Computed values

We ran PBEsol+D3(BJ) on SrCuBiS3 (space group P21/m) (remark: doubtful) and found that its hole conductivity effective mass (directional harmonic mean) is 1.353 m_e.

We ran DFT (r2SCAN) on a P-on-Ge substitution in ordered Sn0.4Ge0.2Si0.4 (space group C2/m) (1 of 6 replaced) and found that its substitution energy is 0.30 eV.